An O atom (bonded to 2 In and 2 Zn; 2.94 Å from the defect) at interstitial H (charge -1; as a hydroxyl; nearest metals In at 2.4 Å, In at 2.5 Å, Ga at 2.9 Å, Ga at 2.9 Å and In at 3.1 Å) in a-InGaZnO (In:Ga:Zn = 4:2:3) was studied in HSE06 on r2SCAN geometries (remark: such values missed their lab check; a learned potential made the glass; it may ionize in a larger cell; metals trap two of the electrons, and in HSE06 such forms are almost never as stable as charge +1; includes a lasting rearrangement of the glass; the sign means little, as η is near 1), where its ¹⁷O C_Q equals 1.79 MHz.

Within r2SCAN+rVV10, S adsorbed on clean Cu(111), coverage 4.6 nm⁻² (lateral cell area of 0.66 nm²) is found to have a number of back bonds broken in the simulation cell of 0.0.

The reaction O-Mo(NMe2)3* → O-Mo(NMe2)(NMeCH2)* + HNMe2 (hydrogen transfer between ligands; following O-H* + Mo(NMe2)4 → O-Mo(NMe2)3* + HNMe2; the grafted Mo is bonded to one O of the surface) on α-cristobalite SiO$_{2}$(101) surface with a single-silanol density of 4.9 nm⁻² (1.63 nm² slab cell) was studied in RPBE//r2SCAN+rVV10 (remark: not checked against measurements; a spin crossing wasn't calculated), where its forward activation energy equals 1.98 eV, its E$_{b}$,rev referenced to the adsorbed products equals 0.87 eV and its overall reaction barrier, maximum energy rise from any state to a subsequent state, including product desorption equals 1.98 eV.

the gas-phase reaction [Bi(OSiMe3)3]2 → 2 Bi(OSiMe3)3 was studied in ωB97M(2)//PBE0-D3(BJ) (remark: not checked against measurements), where its Δ$_{diss}$H(298 K) equals 92.8 kJ/mol.

the gas-phase silylation reaction MoOCl$_{4}$ + SiHCl$_{3}$ → MoO(SiCl$_{3}$)Cl$_{3}$ + HCl was studied in ωB97M-V//ωB97X-D3(BJ) (ωB97X-V for some structures), where its Eckart transmission coefficient for the highest-energy transition state at 100 °C equals 1.7, its Eckart transmission coefficient for the highest-energy transition state at 200 °C equals 1.4, its Eckart transmission coefficient for the highest-energy transition state at 300 °C equals 1.2 and its Eckart transmission coefficient for the highest-energy transition state at 400 °C equals 1.2.

the gas-phase reaction SiH2(NEt2)2 + H2O → SiH2(NEt2)(OH) + HNEt2 was studied in ωB97M-V//PBE0-D3(BJ) (remark: not checked against measurements; the barrier from the reactants' complex may be much higher), where its Δ‡H (one step, 298 K, from separated reactants) equals 60.1 kJ/mol, its ΔG‡ (298 K, 1 bar), one step, relative to separated reactants equals 113 kJ/mol, its ΔG‡ (500 K, 1 bar), one step, relative to separated reactants equals 147 kJ/mol and its ΔG‡ (700 K, 1 bar), one step, relative to separated reactants equals 181 kJ/mol.

pristine monolayer hexagonal BN (h-BN), free-standing, with a single platinum atom on it was studied in r2SCAN+rVV10 (remark: not checked against measurements), where its penetration barrier through the sheet from the landing site equals 5.78 eV.

Within HSE06 ΔSCF on r2SCAN geometries, a Zn atom (with a share of the trapped electrons; neighbours O at 1.98, 2.04 and 2.05 Å; nearest metal Ga at 2.38 Å; 3.55 Å from the defect) at interstitial H (charge -1; as a hydroxyl; nearest metals Zn at 2.4 Å, Ga at 2.5 Å, Zn at 2.5 Å, Zn at 2.5 Å and Ga at 3.0 Å) in gallium zinc oxide (amorphous, 1 Ga per 2 Zn) (remark: not checked against measurements; a learned potential made the glass; metals trap two of the electrons, and in HSE06 such forms are almost never as stable as charge +1; without the cell's charged background, about 0.2 eV higher per unit of positive charge) is found to have a Zn 2p XPS binding energy shift vs. the mean over Zn atoms in the defect-free film of -0.56 eV.

F at an interstitial site (F$_{\mathrm{i}}$) in Si (charge -1, Td symmetry, atom: the defect's F, with 10 Si as neighbours) was studied in PBEsol at r2SCAN's lattice (remark: may depend on the cell's size and k-points), where its largest wavenumber from the one-atom partial Hessian (rest of the lattice frozen) equals 181 cm⁻¹.

Within r²SCAN, an O atom (bonded to 1 Ga and 2 Zn; 3.58 Å from the defect) at interstitial H (charge +1; as a hydroxyl; nearest metals Zn at 2.3 Å, Zn at 2.5 Å, In at 2.5 Å, In at 2.6 Å and In at 2.8 Å) in amorphous InGaZnO$_{4}$ (remark: not checked against measurements; a learned potential made the glass; without the cell's charged background, about 0.2 eV higher per unit of positive charge; with the core hole its sign may differ) is found to have an initial-state ΔBE(O 1s) vs. the O mean in the defect-free film of -0.52 eV and an initial-state oxygen 1s core-electron binding energy minus that of the same atom without the defect of 0.07 eV.

Within DFT-LDA, a coherent rutile TiO$_{2}$/SnO$_{2}$ multilayer with periodic (100) stacking (alternating 2 and 1 cation planes, zero stress) (remark: not checked against measurements; the rutile cell can't hold a distortion that may lower it) is found to have an energy with respect to 0.667 rutile TiO$_{2}$ + 0.333 rutile SnO$_{2}$ of 60.1 meV per formula unit.

Within r²SCAN, F at an interstitial site (F$_{\mathrm{i}}$) in A-type La$_{2}$O$_{3}$ (in the energetically most favorable arrangement on its migration route) (remark: not checked against measurements) is found to have a relaxation volume (charge state -1, electron reservoir at the VBM) of 4.2 Å³ and a V$_{rel}$ (q = -1, E$_{F}$ = CBM) of 3.9 Å³.

vapor-phase SiCl$_{2}$ insertion into a bond of SiHCl$_{3}$ producing SiHCl$_{2}$SiCl$_{3}$ was studied in PBE0-D3(BJ)//ωB97X-D3(BJ), where its ΔH$_{rxn}$ at 298 K equals -150.1 kJ/mol.

Vacancy-mediated migration of Na in HfN (Fm$\bar{3}$m) (substitutional on the Hf site, paired with V_Hf) was studied in optB86b-vdW on r2SCAN geometries (remark: not checked against measurements; activation energies built on it missed their lab check), where its E$_{m}$ (3D) equals 4.18 eV and its highest transition-state energy among the impurity hops, referenced to the ground-state impurity–vacancy complex equals 2.55 eV.

Within RPBE on rescaled r2SCAN geometries, a free-standing 0.73 nm thick (111) film of Mo (Im-3m) (8 atomic layers) is found to have a N(E$_{F}$) of 0.981 states/(eV atom).

An O atom (bonded to 3 In and 1 Zn at 1.95 to 2.21 Å) in a-InGaZnO (In:Ga:Zn = 5:1:3) (quenched sample no. 1, free of defects) was studied in r2SCAN with semicore states (remark: such values missed their lab check; a learned potential made the glass; the sign means little, as η is near 1), where its ¹⁷O C_Q equals 1.82 MHz.

an M-phase (P21/c) HfO$_{2}$ (111) film with 5 layers of metal ions and vacuum on both sides (H$_{2}$O coverage of 4 per 49 Å² on each side) was studied in one-shot HSE06 on r2SCAN+rVV10 orbitals and geometries (remark: not checked against measurements; sensitive to the arrangement of H; the k-mesh can miss a band edge), where its mean ionization potential (IP) of the top and bottom surfaces equals 7.05 eV, its electron affinity averaged over both surfaces equals 1.13 eV and its theoretical E$_{g}$ (counting any surface states) equals 5.91 eV.

gas-phase ion-pair production with cation rearrangement (e⁻ + Sc(SiH$_{3}$)$_{3}$ → Sc(SiH$_{3}$)$_{2}$⁺ + SiH$_{3}$⁻ + e⁻) was studied in ωB97M-V//ωB97X-D3(BJ) (remark: not checked against measurements; unsure, as CCSD(T) disagrees), where its reaction threshold energy from thermochemistry at 0 K equals 6.82 eV.

the reaction TaCp(CO)4(g) + 3 Al(CH3)3(g) + 28/11 H2(g) → Al3Ta(s) + CpH(g) + 27/22 C2H4(g) + 4 CO(g) + 72/11 CH4(g) was studied in rev-vdW-DF2 (remark: this method missed its lab check, putting depositions too far uphill), where its ΔE$_{rxn}$ (electronic) equals -0.37 eV, its free energy of reaction, ΔG$_{r}$, at 200 °C and a partial pressure of 1 bar for each gas equals -3.36 eV, its free energy of reaction, ΔG$_{r}$, at 300 °C and a partial pressure of 1 bar for each gas equals -4.02 eV and its free energy of reaction, ΔG$_{r}$, at 400 °C and a partial pressure of 1 bar for each gas equals -4.65 eV.

Within r2SCAN with HSE06 band edges, Mg at an interstitial site (Mg$_{\mathrm{i}}$) in CaF$_{2}$ (Fm$\bar{3}$m) (each chemical potential set to the energy per atom of the pure element) (remark: a lower state may be missing; not checked against measurements) is found to have an E$_{form}$ (E$_{F}$ at midgap) of -1.07 eV and a preferred defect charge q with the electron chemical potential at mid-gap of 2 e.

Within HSE, a Re-on-Mg substitution (Re$_{\mathrm{Mg}}$) in MgO is found to have a zero-phonon line energy E$_{ZPL}$ for capture of a hole by the defect with charge +1 of 3.61 eV, a d$_{FC}$ (hole capture, initial charge state +1) of 1.18 eV, an average phonon energy for hole capture in charge state +1 of 79 meV, a HR factor S, lower limit (h⁺ capture, charge state +1) of 14.8, a ΔE$_{b}$ (classical, nonradiative hole capture, q = +1) of 1.25 eV and a luminescence peak if a centre of charge +1 captures a hole radiatively of 2.43 eV.

Within one-shot HSE06 on r2SCAN+rVV10 orbitals and geometries, an unsupported w-GaN(11$\bar{2}$0) film (P6_3mc, 16 cation layers) (no adsorbates) (remark: not checked against measurements; the k-mesh can miss a band edge) is found to have an electron affinity (EA) based on the bulk conduction band edge, averaged over the top and bottom surfaces of 3.49 eV.

Within GGA-PBEsol, CaNi$_{2}$P$_{2}$ (I4/mmm) (remark: not checked against measurements) is found to have a specific Sharvin conductance, (001) plane of 0.684 ×10¹⁵ S/m², a specific Sharvin conductance, (100) plane of 0.575 ×10¹⁵ S/m², a specific Sharvin conductance, (110) plane of 0.575 ×10¹⁵ S/m², a specific Sharvin conductance, (101) plane of 0.600 ×10¹⁵ S/m², a specific Sharvin conductance, (111) plane of 0.580 ×10¹⁵ S/m² and an average Sharvin conductance per unit area over all plane orientations of 0.622 ×10¹⁵ S/m².

the gas-phase abstraction pathway from SiH(CH$_{3}$)$_{3}$ + H to SiH(CH$_{2}$)(CH$_{3}$)$_{2}$ + H$_{2}$ was studied in CCSD(T)//ωB97X-D3(BJ), where its ΔH$_{rxn}$ at 298 K equals -12.5 kJ/mol.

Within HISS + transition-state theory with a kT/h prefactor, DB_N (back bonds to two Si) near the Si(001)/SiO$_{2}$ interface (nitrided SiO$_{2}$) (1.9 Å into the amorphous SiO2 from interface 2, total charge +1, reaction: N-H → bare N + H in a nearby bond) (remark: one path at one site in one model; a carrier stays in the bands, so the reacting atoms have another charge; not checked against measurements) is found to have a log10 of the ZPE-corrected forward rate constant in s⁻¹ at 125 °C of -39.0, a log10 of the ZPE-corrected forward rate constant in s⁻¹ at 400 °C of -17.6, a common logarithm of the zero-point-corrected back-reaction rate in s⁻¹ at 125 °C of 1.0 and a common logarithm of the zero-point-corrected back-reaction rate in s⁻¹ at 400 °C of 6.1.

gaseous Si(nPr)F2 (name: difluoro(propyl)silicon) was studied in ωB97M-V without VV10//ωB97X-D3(BJ) (remark: not checked against measurements), where its static electronic polarizability (α$_{xx}$ + α$_{yy}$ + α$_{zz}$)/3 equals 9.83 Å³.

Within HSE06 + Boltzmann transport with a constant mean free path, ZrPdSb (Pnma) (r2SCAN-optimized geometry with lattice parameters b < a < c) (remark: the same calculation in r2SCAN missed its lab check) is found to have an ordinary low-field Hall coefficient R$_{H}$ for B ∥ a at 295 K (negative for electrons) of 12.8 ×10⁻¹⁰ m³/C, a low-field ordinary Hall constant at 295 K for a field applied along the b direction (positive if hole-like) of 7.30 ×10⁻¹⁰ m³/C, a low-field ordinary R$_{H}$ (295 K, H ∥ c) of 8.08 ×10⁻¹⁰ m³/C and an ordinary Hall coefficient R$_{0}$ in the weak-field limit at 295 K, averaged over directions (negative for electron-like carriers) of 9.38 ×10⁻¹⁰ m³/C.

Within r2SCAN+rVV10, the reaction Si-N + NH3 → Si-NH2 + H-N of one molecule with one Si-N bond in a-Hf$_{2}$Si$_{2}$O$_{5}$N$_{2}$ (at one 1.78 Å bond picked for a low transition state and for a low product, with the attacked Si bonded to 3 O and 1 N, and the leaving N to 3 Si at angles of 116° and 120° to the bond, with the molecule beside it, before it reacts) (remark: a learned potential made the glass) is found to have a Bader charge on the attacked Si atom of 3.21 e, an AIM charge on the departing nitrogen atom of -2.28 e, a net Bader charge on the reacting molecule's N of -1.38 e and a q$_{Bader}$(transferred H) of 0.44 e.

the gas-phase dissociation IrF2(OH) → IrF2 + OH was studied in PBE0-D3(BJ)//ωB97X-D3(BJ) (remark: not checked against measurements), where its energy required to break the bond at T = 0 K equals 2.59 eV.

Within rev-vdW-DF2//r2SCAN+rVV10, the reaction Zr* + 4 F* + 2 CO(g) → Zr vacancy + ZrF4(CO)2(g) at a top Zr atom (originally bonded to already come out onto the surface, 6.4 Å from its site, and has 6 F) on fluorinated monoclinic ZrO2(-111), with 18.0 F per nm² (in a rebuilt form of the surface, 1.33 nm² cell) (remark: not checked against measurements; the surface has many rebuilt forms, and lower ones may exist; the surface is metastable, as it has a lower form) is found to have an overall ΔE per removed atom of 1.53 eV.

Within scalar-relativistic LDA, an isolated pair of neutral K and Os atoms (lowest electronic state found, relative to the separate atoms) (remark: not checked against measurements; lacks spin-orbit coupling, which matters here) is found to have an interatomic potential at 1.6 Å of 6.924 eV, an interatomic potential at 1.8 Å of 1.664 eV, an interatomic potential at 2 Å of -0.188 eV, an interatomic potential at 2.2 Å of -1.199 eV and an interatomic potential at 2.4 Å of -1.700 eV.

Within PBE0-D3(BJ), the gas-phase reaction MoO2I2 + NH3 → MoO2I(NH2) + HI (remark: not checked against measurements) is found to have an enthalpy of reaction at 298 K of 48.6 kJ/mol and a reaction entropy change at 298 K, 1 bar of 3 J/(mol K).